DFT results

According to HSE06, Ga substituting for As near the interface of Al<sub>2</sub>O<sub>3</sub> with the cation-terminated In<sub>0.5</sub>Ga<sub>0.5</sub>As(001) surface (0.7 Å into the In0.5Ga0.5As from interface 2, the lower cation-terminated (001) face of In0.5Ga0.5As against Al2O3, at a site bonded to 2 Ga + 2 In) (remark: one site in one model; one charge is only metastable; its depth differs with its charge; this method missed its lab check) has a vertical transition level relative to the valence band maximum of In<sub>0.5</sub>Ga<sub>0.5</sub>As, q = -1 → -2 of 1.06 eV, an E<sub>rel</sub> (q: -1 → -2, after the vertical transition) of 0.31 eV, a vertical transition level relative to the valence band maximum of In<sub>0.5</sub>Ga<sub>0.5</sub>As, q = -2 → -1 of 0.46 eV, an E<sub>rel</sub> (q: -2 → -1, after the vertical transition) of 0.28 eV and a ΔQ between the relaxed geometries of charge states -1 and -2 of 3.9 amu^½ Å.
According to HSE06, In-on-P substitution close to the interface of a pseudomorphic In<sub>0.5</sub>Ga<sub>0.5</sub>As layer on InP(001) (5.2 Å into the InP from interface 1, at a site bonded to 4 In) (remark: one site in one model; this method missed its lab check) has a vertical transition level relative to the valence band maximum of In<sub>0.5</sub>Ga<sub>0.5</sub>As, q = +1 → 0 of 0.40 eV, an E<sub>rel</sub> (q: +1 → 0, after the vertical transition) of 0.26 eV, a vertical transition level relative to the valence band maximum of In<sub>0.5</sub>Ga<sub>0.5</sub>As, q = 0 → +1 of -0.08 eV, an E<sub>rel</sub> (q: 0 → +1, after the vertical transition) of 0.22 eV and a ΔQ between the relaxed geometries of charge states +1 and 0 of 3.4 amu^½ Å.